First-principles data

According to r2SCAN+rVV10, the SiO$_{2}$(1 0 0) surface [#122] (same orientation, cut at a different position) (remark: may be polar) has a surface energy of 3.4 J/m2. In experiments on SiO2 (phase not stated), the mean surface energy is 0.287 J/m². At the r2SCAN+rVV10 level, the Rh$_{2}$ZnTe(2 1 0) surface [#225] shows a surface energy of 0.7 J/m2. According to r2SCAN, the ordered Sr$_{0.5}$Ca$_{0.5}$Ni$_{2}$(1 1 1) surface [#216] has a surface energy of 0.9 J/m2. According to r2SCAN, the (11-20) surface of Ba24Ir(BO3)8P7 [P3m1] (remark: perhaps lowered by a distortion) has a surface energy of 1.0 J/m2. According to r2SCAN+U+rVV10, the Cu$_{2}$(HCO$_{3}$)(NO$_{3}$)$_{3}$(1 0 0) surface [#4] has a surface energy of 0.2 J/m2. According to r2SCAN, the Be$_{7}$C$_{2}$N$_{2}$(1 1 1) surface [#227] (remark: may be polar) has a surface energy of 1.4 J/m2. According to r2SCAN, the MgSiB$_{2}$(2 1 1) surface [#131] has a surface energy of 1.4 J/m2. According to r2SCAN, the (112) surface of Sc5Zr2Ta3Os10 [I4/mmm] has a surface energy of 3.1 J/m2. According to r2SCAN, the BaYGe(1 0 2) surface [#62] has a surface energy of 0.6 J/m2. According to r2SCAN+rVV10, the Mg$_{2}$In$_{3}$(0 4 1) surface [#65] has a surface energy of 0.7 J/m2. According to r2SCAN+rVV10, the Mg$_{2}$CdTe$_{3}$(2 1 2) surface [#131] has a surface energy of 0.3 J/m2. At the r2SCAN level, the LiScHf$_{4}$Zr$_{15}$O$_{39}$(1 0 $\bar{1}$) surface [#1] shows a surface energy of 1.3 J/m2.